With HSE06 ΔSCF on r2SCAN+rVV10 geometries, we obtain for a C atom (in C9H24HfN3; bonded to 2 H, N and C; one of 3 alike) of the adsorbed product of the step O-H* + Hf(NEtMe)4 → O-Hf(NEtMe)3* + HNEtMe on α-cristobalite SiO2(101) surface with 4.9 single silanol groups per nm² (coverage 0.61 per nm²) (remark: not checked against measurements; the product may have lower forms) a carbon 1s core-electron binding energy shift (ΔCEBE) from C bonded to 2 H, N and C in gaseous tetrakis(ethylmethylamino)hafnium of -0.02 eV.
With PBEsol ΔSCF on r2SCAN+rVV10 geometries, we obtain for a C atom (in C14H17Ru; bonded to H, 2 C and Ru, and to Ru of the surface) of the adsorbed product of the step Ru(EtCp)2 → C14H17Ru* + H* (Ru(EtCp)2 dissociates at a C-H bond of an ethyl's CH3) on (2×2)-O/Ru(0001) (0.25 ML, hcp hollow) (coverage 0.99 per nm²) (remark: not checked against measurements; the product may have lower forms) a C 1s core-level shift (CLS), vacuum-aligned by adding the adsorbate-free surface's work function, referenced to C bonded to H, 2 C and Ru in an isolated Ru(EtCp)2 molecule (heavy-neighbour distances 1.43, 1.43 and 2.18 Å) of -0.05 eV.